Simulation summary

| formula | space group | system | method | remark | result |
|---|---|---|---|---|---|
| tetragonal K2CdTiO4 | I-4, #82 | +3.38% shear strain between [001] and [110] | evGW0@PBEsol | - | computed smallest direct gap 5.261 eV |
| tetragonal CaZr4N5 | I4/m, #87 | - | DFT-r2SCAN | - | ρ 6.386 g/cc; average nearest-neighbor distance ⟨d_NN⟩ 2.274 Å; unit-cell parameter a 7.310 Å; c 4.623 Å; mean bond length between the Ca site and its 6 nearest neighbours 2.358 Å |
| Li2Ga3AlIn2 | Immm | - | DFT-HSE06 | - | E_f -0.10 eV per atom |
| LiTiRhPb | F-43m | - | DFT-r2SCAN | doubtful | electron band mass 7.43 m0 |
| monoclinic LaRuGeSi | P21/m, #11 | - | DFT-PBEsol | without LO-TO splitting | highest phonon wavenumber at q = 0 (without LO–TO splitting) 418 cm⁻¹ |
| orthorhombic Mg2CdS2Te | Cmc21, #36 | +1.5% biaxial strain in the (001) plane | r²SCANh | - | computed electronic band gap 3.15 eV |
| monoclinic MgAgScSe3 | Cm, #8 | - | rSCAN | doubtful: it includes the strain energy of another functional's geometry | E_f -1.24 eV per atom |
| tetragonal Ti5Mo3 | P4/mmm, #123 | - | DFT-r2SCAN | - | E_f -0.04 eV per atom |